Computed values

According to r²SCAN+rVV10 on rescaled r²SCAN geometries, the C–vacancy complex in tungsten (No. 229) (remark: not checked against measurements) has a log10 of the vacancy-to-host-atom ratio at which half of the carbon is trapped at 100 °C of -30.0, a log10 of the vacancy-to-host-atom ratio at which half of the carbon is trapped at 400 °C of -16.8 and a log10 of the vacancy-to-host-atom ratio at which half of the carbon is trapped at 800 °C of -10.7. At the r²SCAN+rVV10 on rescaled r²SCAN geometries level, the bound C–vacancy pair, with the vacancy on the Rh site, in rhodium aluminide (No. 221) (remark: not checked against measurements) shows a log10 of the vacancy-to-host-atom ratio at which half of the carbon is trapped at 100 °C of -19.2, a log10 of the vacancy-to-host-atom ratio at which half of the carbon is trapped at 400 °C of -11.0 and a log10 of the vacancy-to-host-atom ratio at which half of the carbon is trapped at 800 °C of -7.2. According to r²SCAN+rVV10 on rescaled r²SCAN geometries, the C–vacancy complex in platinum (No. 225) (remark: not checked against measurements; run without spin, though r2SCAN would give the crystal moments) has a log10 of the vacancy-to-host-atom ratio at which half of the carbon is trapped at 100 °C of -3.4, a log10 of the vacancy-to-host-atom ratio at which half of the carbon is trapped at 400 °C of -2.2 and a log10 of the vacancy-to-host-atom ratio at which half of the carbon is trapped at 800 °C of -1.7. According to RPBE on rescaled r²SCAN geometries, C trapped at a vacancy in Mo (Im-3m) (remark: not checked against measurements) has a log10 of the vacancy-to-host-atom ratio at which half of the carbon is trapped at 100 °C of -20.7, a log10 of the vacancy-to-host-atom ratio at which half of the carbon is trapped at 400 °C of -11.7 and a log10 of the vacancy-to-host-atom ratio at which half of the carbon is trapped at 800 °C of -7.5.